r2SCAN meta-GGA run on wurtzite AlN (space group P63mc), Ca on Al's site next to a vacancy of Al, net spin 2 μB at charge +2 and 1 μB at charge +1 (remark: the same atoms are lower as another defect; such barriers missed their lab check, and real ones can be far lower) finished: classical capture barrier from the configuration-coordinate curves (hole capture at charge +1) = 0.08 eV, Marcus capture barrier (hole capture at charge +1) = 0.08 eV
HSE06 on r2SCAN geometries run on amorphous In-Ga-Zn-O (In:Ga:Zn = 1:4:1), O atom (bonded to 3 Ga at 1.85 to 1.88 Å), defect-free, quenched sample 4 (remark: such values missed their lab check; a learned potential made the glass) finished: quadrupole coupling C_Q of ¹⁷O = 5.98 MHz
HISS run on Hf1 O4 Zr1 (space group Pc, no. 7), gold dopant on a hafnium site, net spin 1 μB at charge -4 and 0 μB at charge -5, in a metastable form at charge -4 (remark: one charge is never the lowest (negative U); it has rearranged away from the named sites; an unsure charge correction) finished: mass-weighted displacement ΔQ between the charge states (-4/-5) = 4.10 amu^½ Å, largest displacement of an atom between the charge states (-4/-5) = 0.24 Å
r2SCAN on r2SCAN+rVV10 geometries run on bare Cu(111), surface Cu atom (bonded to 9 Cu, and to Si of the adsorbate; level with the adsorbate-free surface's top heavy atom; one of 2 alike) beside the adsorbed product of the step SiH3* → SiH2* + H* (earlier: SiH4 dissociates at its bond to H), coverage 1.14 per nm² (remark: the product may have lower forms) finished: Bader charge of Cu (ground state) = -0.15 e, Bader charge of Cu (with the core hole, counting its charge) = 0.38 e
G0W0@ωB97X-D3(BJ)//ωB97X-D3(BJ) run on gaseous CuF2, name: copper difluoride (remark: not checked against measurements) finished: binding energy of occupied level 7 (counted from the highest, with levels of like energy grouped) = 16.4 eV, binding energy of occupied level 8 (counted from the highest, with levels of like energy grouped) = 17.0 eV, binding energy of occupied level 9 (counted from the highest, with levels of like energy grouped) = 17.5 eV, binding energy of occupied level 10 (counted from the highest, with levels of like energy grouped) = 18.4 eV, binding energy of occupied level 11 (counted from the highest, with levels of like energy grouped) = 35.7 eV
DD-PBE0 run on molecular N2 trapped interstitially in an amorphous In/Ga/Zn oxide, In:Ga:Zn = 2:2:1, at a site beside a void where it rests at charge 0 as an N2 molecule, with N bonded to no metal, and N bonded to no metal, Fermi level at the conduction band minimum, against N2 gas (remark: a learned potential made the glass; not checked against measurements; without dispersion; one site in one model; includes a lasting rearrangement of the glass) finished: formation energy (charge 0) = 1.18 eV
RPBE//rev-vdW-DF2 run on the reaction Ru(EtCp)(dmpd)* → Ru(cyclo[C(CH2CH3)CCHCHCH])(dmpd)* + H* on Ru(10-15) precovered with 1.2 dmpd per nm², 1.69 nm² cell, dmpd: 2,4-dimethylpentadienyl (remark: the reactant is unbound in this method, so this means little) finished: activation barrier from the adsorbed reactant = 0.37 eV
r2SCAN meta-GGA run on polar o-ZrO2 with 6.25% of the cations replaced by Ho and 1.56% of the O sites left vacant as compensation, stress-free, one quasi-random Zr30Ho2O63 cell, single domain, axis 1 the long one and 3 along the polarization as counted from fluorite (remark: not checked against measurements) finished: elastic constant C44 = 80 GPa, elastic constant C55 = 71 GPa, elastic constant C66 = 106 GPa
HSE06 on r2SCAN geometries run on amorphous In-Ga-Zn-O (In:Ga:Zn = 4:2:3), O atom (bonded to 2 In, 1 Ga and 1 Zn; 3.57 Å from the defect) at an O vacancy (charge +2; the missing O was bonded to 1 In, 1 Ga and 1 Zn; nearest metals In at 2.3 Å, Zn at 2.7 Å, Zn at 2.7 Å, Ga at 3.2 Å and Ga at 3.4 Å) (remark: such values missed their lab check; a learned potential made the glass; includes a lasting rearrangement of the glass) finished: quadrupole coupling C_Q of ¹⁷O = 3.39 MHz
HSE06 hybrid DFT run on tetragonal PbTiO3, calcium dopant on a titanium site (remark: the host's gap is unsure) finished: transition level above valence band (0/-2) = 0.32 eV, transition level below conduction band (0/-2) = 2.80 eV
DFT-LDA run on wz-AlN:B,Gd with 12.5% B and 12.5% Gd as percentages of all cation sites, stress-free, one quasi-random Al36B6Gd6N48 cell, uniform polarization reversal through the layered hexagonal structure (remark: not checked against measurements) finished: switching barrier = 256.4 meV per formula unit, energy of the reversed state relative to the start, with the dopants left in place = -16.3 meV per formula unit
RPBE//r2SCAN+rVV10 run on β-ZrF4(100) with one added ZrF4 unit, reaction ZrH2* + F* + SiH4(g) → ZrH3* + SiH3F(g) at the added Zr atom (originally bonded to 6 F), 1.54 nm² cell (remark: not checked against measurements) finished: reaction energy of the ligand's uptake = 0.68 eV